Relaxed structures from a DFT study of these cases:
- an N vacancy with added 2 F near the interface of Al2O3 on Al0.25Ga0.75N(0001)
- an N vacancy near the interface of Al2O3 on Al0.25Ga0.75N(0001)

They can include metastable forms and reference structures, such as a clean host or a free molecule. Learned potentials proposed many of the starting structures, and made any amorphous part.

A periodic cell (Al71F2Ga56H4N74O79, charge +2, net moment 1 μB), relaxed in r2SCAN:
286
Lattice="11.4785 0 0 -0.4415 11.47 0 -0.3357 -0.4538 23.5157" pbc="T T T"
N 3.492 0.889 0.027
N 5.579 3.178 0.046
N 2.529 4 0.132
N 10.945 4.797 0.125
N 7.84 5.497 0.071
N 0.801 10.091 0.072
N 0.355 1.684 0.205
N 8.72 2.401 0.155
N 4.712 6.291 0.208
N 6.92 8.594 0.191
N 6.535 0.164 0.326
N 1.733 7.078 0.28
N 10.037 7.846 0.336
N 3.947 9.329 0.263
N 9.114 10.922 0.34
Al 5.176 1.459 0.73
Ga 2.18 2.179 0.725
Ga 10.471 3.006 0.748
Ga 7.348 3.72 0.686
Ga 4.323 4.463 0.765
Ga 1.217 5.253 0.806
Ga 9.566 6.001 0.813
Ga 6.539 6.764 0.781
Al 3.483 7.57 0.843
Ga 0.353 8.348 0.849
Ga 2.565 10.624 0.761
Ga 10.955 11.339 0.807
Al 8.283 0.721 0.882
Ga 8.664 9.093 0.904
Al 5.666 9.835 0.861
N 5.169 1.386 2.685
N 2.15 2.16 2.71
N 10.51 2.963 2.708
N 7.398 3.719 2.693
N 4.313 4.482 2.73
N 6.521 6.789 2.742
N 3.394 7.547 2.733
N 2.55 10.66 2.731
N 8.24 0.677 2.766
N 1.234 5.295 2.763
N 9.608 6.005 2.771
N 0.39 8.295 2.794
N 8.722 9.084 2.825
N 5.66 9.883 2.751
N 10.945 11.365 2.755
Al 6.505 0.172 3.329
Al 3.44 0.923 3.331
Ga 0.358 1.692 3.341
Ga 5.639 3.191 3.308
Ga 2.545 3.971 3.33
Ga 4.75 6.274 3.343
Ga 3.869 9.348 3.329
Ga 8.733 2.469 3.35
Ga 10.945 4.737 3.375
Ga 7.829 5.493 3.354
Al 1.678 7.034 3.368
Ga 10.066 7.796 3.374
Ga 6.95 8.568 3.399
Ga 0.801 10.102 3.379
Ga 9.161 10.884 3.387
N 6.53 0.157 5.239
N 3.405 0.878 5.277
N 0.307 1.711 5.312
N 8.783 2.46 5.324
N 5.651 3.207 5.279
N 2.542 3.968 5.296
N 10.924 4.687 5.346
N 7.812 5.526 5.319
N 4.795 6.293 5.309
N 1.662 7.019 5.273
N 10.033 7.819 5.335
N 3.844 9.358 5.289
N 0.82 10.105 5.333
N 6.988 8.543 5.361
N 9.175 10.823 5.356
Ga 5.202 1.423 5.849
Ga -0.081 -0.095 5.939
Ga 8.291 0.665 5.914
Ga 2.081 2.194 5.901
Al 10.501 2.943 5.948
Ga 7.422 3.72 5.915
Ga 4.318 4.491 5.879
Ga 1.216 5.241 5.94
Ga 9.605 6.008 5.91
Al 6.529 6.784 5.898
Ga 3.429 7.552 5.898
Ga 0.343 8.306 5.918
Al 8.734 9.064 5.916
Ga 5.631 9.845 5.892
Al 2.548 10.583 5.876
N 5.184 1.43 7.833
N 4.269 4.466 7.832
N 6.531 6.779 7.794
N 8.754 9.068 7.827
N 2.57 10.556 7.801
N -0.035 -0.063 7.909
N 8.288 0.681 7.899
N 2.064 2.206 7.936
N 10.5 2.879 7.875
N 7.446 3.675 7.891
N 1.246 5.201 7.926
N 9.616 5.989 7.867
N 3.432 7.586 7.859
N 0.348 8.296 7.881
N 5.579 9.853 7.855
Ga 3.408 0.891 8.202
Ga 5.63 3.225 8.423
Ga 4.758 6.268 8.404
Ga 6.95 8.587 8.407
Ga 9.224 10.857 8.442
Ga 6.499 0.156 8.469
Al 8.755 2.424 8.468
Al 2.572 3.962 8.488
Ga 10.905 4.699 8.501
Ga 7.841 5.506 8.463
Ga 1.677 7.029 8.492
Ga 10.067 7.763 8.484
Al 3.865 9.325 8.457
Ga 0.804 10.069 8.515
Al 0.331 1.669 8.561
F 3.688 0.431 10.312
N 4.78 6.234 10.329
N 8.765 2.405 10.396
N 5.596 3.25 10.372
N 2.632 4.018 10.395
N 7.811 5.517 10.428
N 6.926 8.671 10.353
N 3.875 9.314 10.358
N 9.269 10.836 10.401
N 6.461 0.171 10.461
N 0.279 1.674 10.517
N 10.852 4.679 10.481
N 1.676 7.03 10.473
N 10.062 7.739 10.465
N 0.866 10.032 10.491
Ga 8.31 0.587 10.908
Ga 7.41 3.707 10.92
Ga 1.203 5.216 10.889
Ga 8.736 9.061 10.854
Al 4.367 4.541 10.999
Ga 6.494 6.839 10.967
Ga 3.496 7.516 10.969
Al 5.589 9.861 11.008
Ga 5.315 1.546 11.13
Al 10.448 2.924 11.08
Ga 0.334 8.246 11.15
Al 2.566 10.385 11.145
Ga -0.025 -0.191 11.199
Ga 2.026 2.314 11.183
Ga 9.537 5.989 11.18
F 8.245 -0.04 12.633
O 7.319 3.288 12.737
O 1.145 5.037 12.715
O 6.562 7.362 12.726
O 5.272 9.907 12.732
O 4.751 4.75 12.756
O 3.84 7.456 12.781
O 8.929 9.062 12.81
O 4.719 1.998 12.851
O 10.381 3.013 12.893
O 2.588 10.787 12.867
O 9.014 6.18 13.009
H 8.516 9.942 13.006
O -0.246 10.695 13.003
O 1.813 2.515 13.094
O 0.215 7.896 13.062
Al 8.083 7.617 13.615
Al 5.684 3.386 13.658
Al 0.464 3.653 13.73
Al 5.265 8.308 13.71
Al 8.75 2.892 13.789
Al 3.989 6.02 13.819
Al 0.857 6.401 13.799
Al 4.143 10.781 13.869
Al 3.285 2.188 14.014
Al 10.678 9.174 14.092
Al 1.135 11.176 14.197
O 8.709 1.336 14.644
O -0.349 5.36 14.594
O 2.411 6.167 14.672
O 5.57 0.429 14.832
O 4.156 3.539 14.847
Al 9.363 5.749 14.819
O 6.959 8.602 14.759
O 3.124 0.65 14.946
O 5.096 6.798 14.92
O 4.215 9.331 14.881
O 9.637 7.666 14.967
O 0.446 0.807 15.084
O 6.708 2.952 15.091
O 9.026 4.012 15.057
O 0.748 9.65 15.14
O 9.454 10.221 15.08
Al 10.165 0.48 15.279
O 0.84 3.383 15.447
Al 7.072 1.113 15.455
O 7.534 5.919 15.466
Al 8.001 9.573 15.878
Al 6.497 7.264 16.028
Al 7.507 4.192 16.186
Al 4.55 0.773 16.383
Al -0.113 4.767 16.368
Al 2.356 6.373 16.445
O 7.293 11.051 16.434
Al 0.548 1.953 16.589
Al 4.355 3.883 16.602
Al 4.027 9.057 16.583
O 2.517 8.123 16.742
O 10.31 1.305 16.804
O 9.74 5.729 16.797
Al 0.996 9.125 16.813
O 0.722 6.203 16.862
Al 9.657 7.502 16.957
O 7.989 8.179 16.976
O 6.171 1.379 17.051
O 3.812 2.277 17.116
O 5.938 4.476 17.217
O 5.311 7.971 17.231
O 3.259 5.123 17.292
O 10.794 8.832 17.306
O 3.963 10.689 17.311
O -0.215 3.438 17.58
O 8.494 3.74 17.663
Al 7.17 0.328 17.966
O 1.522 1.339 18.002
Al 9.61 2.417 17.978
O 1.572 9.827 18.378
Al 9.074 5.271 18.579
O 8.488 1.149 18.681
Al 3.255 2.247 18.807
O 9.727 7.133 18.859
Al 5.068 7.6 18.96
Al 10.28 9.249 19.002
Al 1.528 -0.063 19.123
Al 5.887 4.569 19.061
O 5.903 10.732 19.103
O 2.1 3.606 19.213
O 8.676 10.047 19.202
Al 4.09 10.591 19.242
O -0.629 10.952 19.202
Al 2.925 5.231 19.264
O 4.644 5.936 19.303
O 3.744 8.752 19.263
Al 0.275 3.39 19.363
O 1.686 6.575 19.356
O 3.399 0.544 19.479
O 10.562 2.085 19.502
O 4.779 3.208 19.508
O 10.638 4.869 19.501
Al 1.951 8.378 19.541
Al 9.849 0.42 19.584
O 7.524 5.143 19.578
Al -0.18 6.592 19.71
Al 7.108 9.625 19.737
O 6.503 8.028 19.806
O 0.121 8.443 19.954
O 1.586 -0.334 21.034
O 6.706 1.999 21.213
O 0.544 3.551 21.232
O 3.038 5.049 21.181
O 3.984 10.54 21.203
O 9.29 0.535 21.305
O 3.405 2.217 21.435
Al 5.22 2.857 21.413
O 5.786 4.681 21.414
O 2.048 8.594 21.356
O 8.927 3.775 21.475
Al 7.584 5.052 21.521
O 10.816 6.301 21.469
O 7.231 9.685 21.506
Al 3.183 0.389 21.564
O 8.015 6.847 21.609
O 4.821 7.565 21.595
O 10.017 9.205 21.618
Al 0.474 9.527 21.64
Al 10.583 4.476 21.73
Al 8.323 2.044 21.771
Al 2.236 3.565 21.766
Al 6.623 7.998 21.758
Al 4.465 5.819 21.857
Al 3.67 8.928 21.914
Al 9.622 7.468 22.025
Al 8.744 10.403 22.037
H 0.014 1.206 22.698
H 6.228 -0.306 22.815
H 1.361 6.644 22.774

A periodic cell (Al71F2Ga56H4N74O79, charge +2, net moment 1 μB), relaxed in r2SCAN:
286
Lattice="11.4785 0 0 -0.4415 11.47 0 -0.3357 -0.4538 23.5157" pbc="T T T"
N 3.49 0.887 0.025
N 5.575 3.178 0.05
N 2.528 3.999 0.128
N 10.943 4.798 0.116
N 7.837 5.497 0.074
N 0.798 10.092 0.074
N 0.352 1.681 0.206
N 8.718 2.4 0.16
N 4.71 6.29 0.209
N 6.92 8.595 0.197
N 6.535 0.167 0.33
N 1.732 7.079 0.278
N 10.033 7.847 0.344
N 3.946 9.329 0.263
N 9.11 10.922 0.348
Al 5.171 1.46 0.725
Ga 2.18 2.18 0.715
Ga 10.471 3.011 0.738
Ga 7.344 3.721 0.678
Ga 4.319 4.465 0.76
Ga 1.215 5.253 0.795
Ga 9.566 5.999 0.804
Ga 6.535 6.763 0.775
Al 3.482 7.571 0.838
Ga 0.353 8.348 0.844
Ga 2.564 10.624 0.753
Ga 10.952 11.339 0.806
Al 8.281 0.723 0.884
Ga 8.662 9.094 0.906
Al 5.663 9.837 0.856
N 5.162 1.392 2.682
N 2.146 2.167 2.705
N 10.509 2.97 2.704
N 7.392 3.727 2.688
N 4.307 4.488 2.727
N 6.515 6.793 2.737
N 3.39 7.552 2.731
N 5.653 9.889 2.748
N 2.545 10.666 2.727
N 8.237 0.683 2.778
N 1.232 5.3 2.757
N 9.605 6.009 2.766
N 0.39 8.301 2.792
N 8.72 9.093 2.838
N 10.939 11.371 2.767
Al 6.491 0.179 3.319
Al 3.433 0.929 3.324
Ga 0.358 1.705 3.332
Ga 8.731 2.488 3.335
Ga 5.633 3.199 3.299
Ga 2.542 3.978 3.328
Ga 7.826 5.501 3.345
Ga 4.744 6.277 3.339
Ga 3.861 9.353 3.322
Ga 10.946 4.746 3.368
Al 1.677 7.038 3.364
Ga 10.07 7.797 3.361
Ga 6.939 8.57 3.382
Ga 0.803 10.105 3.372
Ga 9.158 10.892 3.386
N 6.509 0.168 5.233
N 3.393 0.888 5.268
N 0.306 1.728 5.312
N 8.778 2.488 5.314
N 5.643 3.22 5.268
N 2.539 3.977 5.297
N 10.924 4.7 5.338
N 7.809 5.544 5.31
N 4.788 6.3 5.307
N 1.657 7.029 5.27
N 10.037 7.826 5.324
N 6.977 8.548 5.343
N 3.834 9.366 5.283
N 0.818 10.114 5.334
N 9.166 10.839 5.405
Ga 5.178 1.444 5.844
Ga -0.051 -0.07 5.907
Ga 8.252 0.715 5.859
Ga 2.084 2.207 5.912
Al 10.5 2.964 5.944
Ga 7.404 3.746 5.905
Ga 4.314 4.5 5.886
Ga 1.215 5.252 5.942
Ga 9.605 6.016 5.904
Al 6.518 6.793 5.891
Ga 3.423 7.559 5.898
Ga 0.343 8.313 5.922
Al 8.719 9.04 5.872
Ga 5.621 9.844 5.876
Al 2.547 10.597 5.88
N 5.166 1.453 7.815
N 4.269 4.472 7.84
N 6.526 6.802 7.784
N 8.742 9.067 7.809
N 5.572 9.847 7.829
N 2.557 10.572 7.803
N -0.061 -0.047 7.942
N 8.263 0.724 7.898
N 2.053 2.213 7.943
N 10.497 2.904 7.865
N 7.43 3.707 7.87
N 1.246 5.216 7.924
N 9.62 6.016 7.853
N 3.428 7.594 7.855
N 0.347 8.316 7.881
Ga 9.174 10.879 8.054
Ga 3.403 0.903 8.249
Ga 6.452 0.156 8.427
Ga 4.758 6.277 8.409
Ga 6.942 8.597 8.424
Al 8.749 2.491 8.455
Ga 5.631 3.232 8.454
Al 2.568 3.973 8.498
Ga 10.906 4.728 8.507
Ga 7.844 5.537 8.451
Ga 1.677 7.042 8.5
Ga 10.073 7.778 8.504
Al 3.855 9.333 8.451
Ga 0.801 10.077 8.54
Al 0.317 1.705 8.582
F 3.662 0.457 10.282
N 4.791 6.244 10.331
N 3.875 9.328 10.348
N 6.433 0.143 10.36
N 8.748 2.516 10.358
N 5.625 3.257 10.403
N 2.634 4.03 10.399
N 7.838 5.59 10.394
N 6.96 8.699 10.355
N 0.262 1.72 10.521
N 10.859 4.716 10.477
N 1.683 7.053 10.476
N 10.073 7.792 10.45
N 0.853 10.073 10.508
Ga 8.185 0.768 10.876
Ga 1.209 5.237 10.905
Ga 7.411 3.823 10.955
Al 4.366 4.545 11.011
Ga 6.506 6.863 10.965
Ga 3.506 7.531 10.976
Ga 8.733 9.042 11.05
Al 5.597 9.861 10.976
Al 10.43 2.973 11.098
Al 2.581 10.426 11.14
N 9.152 10.981 11.134
Ga 2.031 2.337 11.214
Ga 9.553 6.026 11.202
Ga 0.34 8.266 11.173
Ga 0.063 -0.093 11.295
Ga 5.482 1.558 11.254
H 9.048 10.9 12.16
F 7.288 1.165 12.489
O 1.119 5.044 12.723
O 6.629 7.353 12.719
O 5.368 9.905 12.712
O 7.322 3.657 12.79
O 4.683 4.78 12.764
O 3.884 7.494 12.777
O 4.712 2.074 12.863
O 10.34 3.024 12.898
O 9.101 8.919 12.866
O 2.657 10.794 12.863
O 9.044 6.111 13.027
O -0.169 10.737 13.048
O 1.808 2.543 13.116
O 0.256 7.9 13.062
Al 8.175 7.619 13.603
Al 5.693 3.468 13.67
Al 5.352 8.289 13.708
Al 8.652 2.895 13.815
Al 0.427 3.661 13.755
Al 3.978 6.062 13.82
Al 0.843 6.402 13.818
Al 4.202 10.73 13.833
Al 3.293 2.212 14.028
Al 10.615 9.169 14.023
Al 1.163 11.172 14.269
O 8.737 1.241 14.549
O -0.344 5.339 14.618
O 2.41 6.182 14.676
O 5.556 0.406 14.807
Al 9.356 5.697 14.84
O 6.992 8.558 14.765
O 4.205 3.539 14.88
O 5.128 6.777 14.91
O 4.268 9.303 14.863
O 3.109 0.688 14.975
O 6.801 2.894 15.028
O 9.649 7.595 15.018
O 0.461 0.798 15.134
O 9.076 3.947 15.122
O 9.5 10.197 15.132
O 0.776 9.635 15.152
Al 10.183 0.459 15.289
Al 7.086 1.05 15.399
O 0.84 3.376 15.469
O 7.541 5.849 15.515
Al 8.029 9.541 15.868
Al 6.528 7.232 16.031
Al 7.526 4.137 16.218
Al 4.542 0.764 16.359
Al -0.115 4.75 16.392
O 7.29 11.017 16.409
Al 2.358 6.363 16.452
Al 0.541 1.949 16.607
Al 4.35 3.867 16.629
Al 4.048 9.038 16.562
O 2.536 8.11 16.75
O 10.286 1.317 16.799
O 9.751 5.694 16.849
Al 1.005 9.11 16.814
O 0.729 6.185 16.878
O 6.181 1.363 17.002
Al 9.673 7.475 16.951
O 8.003 8.159 16.991
O 3.813 2.26 17.135
O 5.944 4.419 17.227
O 5.323 7.947 17.226
O 3.26 5.116 17.308
O 10.813 8.797 17.326
O 3.965 10.672 17.293
O -0.215 3.426 17.61
O 8.484 3.717 17.714
Al 7.165 0.311 17.933
O 1.511 1.342 18.035
Al 9.6 2.399 17.998
O 1.581 9.815 18.387
Al 9.078 5.26 18.6
O 8.48 1.115 18.679
Al 3.247 2.23 18.817
O 9.735 7.124 18.889
Al 5.074 7.587 18.953
Al 10.277 9.221 19.003
Al 1.521 -0.08 19.129
Al 5.892 4.551 19.065
O 5.9 10.723 19.085
O 2.103 3.598 19.236
O 8.678 10.028 19.222
Al 4.087 10.576 19.224
O -0.632 10.932 19.2
Al 2.925 5.225 19.268
O 4.65 5.923 19.31
O 3.751 8.737 19.273
Al 0.276 3.36 19.378
O 1.686 6.569 19.369
O 3.401 0.527 19.484
O 10.549 2.063 19.519
O 4.783 3.195 19.521
Al 1.955 8.372 19.546
Al 9.841 0.392 19.586
O 10.636 4.849 19.551
O 7.519 5.145 19.592
Al -0.174 6.586 19.727
Al 7.1 9.623 19.736
O 6.5 8.023 19.813
O 0.125 8.441 19.975
O 1.584 -0.342 21.038
O 6.702 1.984 21.226
O 0.541 3.521 21.246
O 3.036 5.046 21.188
O 3.991 10.533 21.204
O 9.286 0.526 21.312
O 3.405 2.206 21.438
Al 5.217 2.848 21.409
O 5.784 4.671 21.426
O 2.051 8.589 21.364
O 8.918 3.768 21.482
Al 7.579 5.049 21.521
O 10.825 6.304 21.489
O 7.22 9.685 21.511
Al 3.187 0.378 21.553
O 8.014 6.844 21.619
O 4.824 7.558 21.606
O 10.012 9.201 21.634
Al 0.471 9.518 21.636
Al 10.58 4.472 21.705
Al 8.322 2.036 21.77
Al 2.236 3.555 21.758
Al 6.622 7.995 21.756
Al 4.466 5.813 21.855
Al 3.675 8.924 21.909
Al 9.621 7.465 22.028
Al 8.736 10.395 22.04
H 0.012 1.201 22.699
H 6.231 -0.302 22.819
H 1.359 6.647 22.773

A periodic cell (Al71F2Ga56H4N74O79, charge -1), relaxed in r2SCAN:
286
Lattice="11.4785 0 0 -0.4415 11.47 0 -0.3357 -0.4538 23.5157" pbc="T T T"
N 3.498 0.89 0.017
N 5.584 3.184 0.041
N 8.732 2.405 0.148
N 2.534 4.005 0.123
N 10.956 4.802 0.109
N 7.849 5.504 0.064
N 0.804 10.097 0.062
N 0.365 1.688 0.195
N 4.716 6.3 0.199
N 6.927 8.601 0.182
N 6.545 0.172 0.312
N 1.743 7.091 0.279
N 10.048 7.851 0.326
N 3.956 9.339 0.252
N 9.121 10.927 0.326
Al 5.183 1.465 0.727
Ga 2.191 2.185 0.727
Ga 10.487 3.014 0.747
Ga 7.357 3.728 0.684
Ga 4.328 4.474 0.764
Ga 1.227 5.263 0.805
Ga 9.58 6.007 0.808
Ga 6.544 6.772 0.778
Al 3.495 7.584 0.847
Ga 2.572 10.63 0.762
Ga 10.964 11.347 0.808
Al 8.294 0.727 0.878
Ga 0.362 8.361 0.857
Ga 8.674 9.098 0.901
Al 5.673 9.845 0.858
N 5.19 1.404 2.668
N 2.171 2.18 2.698
N 10.538 2.98 2.7
N 7.418 3.74 2.677
N 4.327 4.506 2.721
N 6.536 6.812 2.731
N 3.412 7.576 2.733
N 5.674 9.902 2.741
N 2.568 10.682 2.719
N 10.97 11.382 2.75
N 8.261 0.693 2.752
N 1.256 5.318 2.757
N 9.63 6.027 2.76
N 0.411 8.322 2.796
N 8.74 9.102 2.814
Al 6.525 0.191 3.334
Al 3.462 0.944 3.339
Ga 8.755 2.487 3.345
Ga 5.656 3.211 3.307
Ga 2.563 3.986 3.348
Ga 0.388 1.708 3.363
Ga 10.969 4.759 3.38
Ga 7.849 5.518 3.353
Ga 4.766 6.299 3.354
Al 1.699 7.059 3.382
Ga 10.087 7.821 3.387
Ga 6.967 8.593 3.408
Ga 3.883 9.381 3.358
Ga 0.832 10.131 3.413
Ga 9.186 10.902 3.394
N 6.562 0.181 5.223
N 3.44 0.915 5.247
N 0.352 1.734 5.32
N 8.818 2.492 5.296
N 5.677 3.245 5.253
N 2.568 3.987 5.298
N 10.957 4.723 5.336
N 7.841 5.567 5.3
N 4.819 6.337 5.307
N 1.691 7.053 5.278
N 10.067 7.858 5.334
N 3.861 9.412 5.306
N 9.213 10.849 5.341
N 7.017 8.577 5.354
N 0.869 10.148 5.359
Ga 8.324 0.693 5.912
Ga 5.222 1.45 5.871
Al 10.54 2.972 5.941
Ga 7.45 3.753 5.899
Ga 4.345 4.524 5.885
Ga 9.636 6.045 5.919
Al 6.557 6.823 5.909
Ga 3.454 7.607 5.927
Al 8.762 9.102 5.936
Ga 5.657 9.881 5.925
Ga -0.051 -0.069 5.981
Ga 2.145 2.197 5.977
Ga 1.253 5.27 5.956
Ga 0.379 8.351 5.953
Al 2.593 10.671 5.971
N 5.269 1.482 7.777
N 10.542 2.924 7.843
N 7.496 3.73 7.84
N 4.298 4.516 7.822
N 6.566 6.821 7.792
N 8.783 9.114 7.828
N -0.007 -0.037 7.938
N 8.355 0.719 7.857
N 1.288 5.246 7.93
N 9.657 6.038 7.856
N 3.462 7.653 7.873
N 0.385 8.349 7.898
N 5.611 9.88 7.866
N 2.628 10.67 7.877
N 2.119 2.237 7.951
Al 8.789 2.466 8.44
Ga 5.685 3.264 8.4
Ga 4.786 6.32 8.412
Ga 6.569 0.204 8.468
Al 0.377 1.711 8.544
Al 2.607 3.981 8.483
Ga 10.938 4.736 8.495
Ga 7.879 5.543 8.463
Ga 1.713 7.081 8.513
Ga 10.092 7.817 8.514
Ga 6.99 8.63 8.454
Al 3.878 9.407 8.524
Ga 9.242 10.897 8.509
Ga 0.88 10.128 8.584
Ga 3.563 0.999 8.674
N 8.785 2.487 10.318
N 5.646 3.313 10.327
N 4.79 6.28 10.322
N 6.531 0.206 10.397
N 2.664 4.015 10.41
N 7.844 5.542 10.406
N 6.955 8.691 10.382
N 3.85 9.392 10.421
N 0.266 1.727 10.481
N 10.892 4.713 10.463
N 1.713 7.056 10.482
N 10.069 7.763 10.46
N 0.877 10.02 10.545
N 9.251 10.887 10.454
Ga 5.037 1.512 10.813
Ga 7.42 3.722 10.899
Ga 1.231 5.262 10.891
Ga 8.298 0.699 11.031
Al 10.431 2.964 11.038
Al 4.426 4.564 10.989
Ga 6.526 6.859 10.959
Ga 3.529 7.569 11.014
Ga 8.754 9.117 11.013
Al 5.612 9.929 11.021
Ga -0.023 -0.179 11.208
Ga 1.906 2.433 11.179
Ga 9.556 6.014 11.176
Ga 0.335 8.257 11.154
Al 2.539 10.42 11.425
F 2.406 0.663 11.623
F 4.577 -0.047 12.031
H 8.368 0.749 12.566
O 4.59 2.254 12.741
O 7.343 3.372 12.734
O 4.811 4.834 12.717
O 1.095 5.107 12.712
O 6.646 7.192 12.749
O 3.877 7.39 12.822
O 9.061 8.939 12.839
O 5.521 9.673 12.76
O 10.373 3.034 12.866
O 1.772 2.656 13.05
O 9.065 6.077 13.025
O -0.271 10.739 13.023
O 0.208 7.915 13.065
O 2.486 10.272 13.218
Al 5.681 3.433 13.557
Al 8.182 7.598 13.56
Al 8.747 2.838 13.732
Al 0.424 3.709 13.727
Al 5.375 8.141 13.715
Al 4.257 10.573 13.719
Al 0.819 6.443 13.817
Al 3.966 5.934 13.865
Al 3.257 2.302 13.952
Al 10.558 9.204 13.966
Al 1.147 11.087 14.243
O 8.654 1.27 14.621
O -0.354 5.345 14.633
O 5.484 0.376 14.717
O 2.368 6.178 14.698
O 4.069 3.721 14.82
Al 9.33 5.672 14.826
O 7 8.453 14.772
O 3.022 0.822 14.945
O 4.381 9.232 14.891
O 5.108 6.673 14.965
O 9.611 7.566 15.021
O 0.419 0.766 15.089
O 6.614 2.913 15.055
O 9.011 3.916 15.065
O 9.435 10.177 15.132
O 0.654 9.622 15.196
Al 10.141 0.43 15.258
Al 6.982 1.056 15.368
O 0.808 3.364 15.445
O 7.54 5.814 15.561
Al 7.973 9.503 15.847
Al 6.507 7.181 16.042
Al 7.469 4.1 16.177
Al 4.445 0.756 16.256
Al -0.118 4.735 16.386
O 7.202 10.969 16.373
Al 0.529 1.911 16.546
Al 2.335 6.363 16.459
Al 4.038 9.017 16.548
Al 4.329 3.903 16.571
O 10.278 1.274 16.782
O 2.505 8.111 16.754
Al 0.964 9.101 16.82
O 9.749 5.67 16.851
O 0.725 6.144 16.941
Al 9.637 7.459 16.929
O 6.1 1.317 16.968
O 7.979 8.151 17.019
O 3.797 2.293 17.089
O 5.913 4.423 17.236
O 5.303 7.923 17.243
O 3.253 5.133 17.329
O 3.899 10.669 17.253
O 10.788 8.759 17.353
O -0.24 3.394 17.586
O 8.455 3.689 17.678
Al 7.115 0.282 17.88
O 1.491 1.325 18.001
Al 9.578 2.372 17.952
O 1.558 9.81 18.396
O 8.443 1.081 18.626
Al 9.064 5.231 18.573
Al 3.245 2.233 18.769
O 9.709 7.096 18.9
Al 5.056 7.578 18.959
Al 10.25 9.195 19.014
Al 1.496 -0.08 19.116
Al 5.876 4.539 19.054
O 5.863 10.706 19.057
O 2.088 3.582 19.219
O 8.656 10.017 19.222
Al 4.045 10.576 19.177
O -0.655 10.916 19.201
Al 2.914 5.213 19.256
O 4.641 5.916 19.335
O 3.731 8.732 19.266
Al 0.255 3.333 19.35
O 1.682 6.56 19.387
O 3.382 0.538 19.462
O 10.509 2.046 19.493
O 4.772 3.185 19.523
O 10.63 4.825 19.532
Al 1.938 8.363 19.544
Al 9.804 0.374 19.554
O 7.511 5.119 19.584
Al -0.187 6.564 19.703
Al 7.071 9.621 19.72
O 6.486 8.017 19.813
O 0.112 8.423 19.975
O 1.573 -0.336 21.029
O 6.704 1.992 21.218
O 0.534 3.493 21.23
O 3.029 5.032 21.183
O 3.973 10.538 21.181
O 9.264 0.521 21.286
O 3.403 2.202 21.443
Al 5.214 2.848 21.415
O 5.782 4.67 21.428
O 2.045 8.594 21.358
O 8.921 3.767 21.476
Al 7.579 5.047 21.517
O 10.821 6.286 21.471
O 7.204 9.691 21.495
Al 3.179 0.38 21.55
O 8.013 6.845 21.604
O 4.814 7.562 21.598
O 10.002 9.197 21.614
Al 0.467 9.521 21.633
Al 10.585 4.461 21.702
Al 8.324 2.038 21.767
Al 2.23 3.545 21.757
Al 4.459 5.812 21.844
Al 6.618 7.997 21.752
Al 3.67 8.933 21.903
Al 9.625 7.456 22.015
Al 8.727 10.394 22.024
H 0.028 1.211 22.688
H 6.238 -0.3 22.802
H 1.371 6.66 22.774
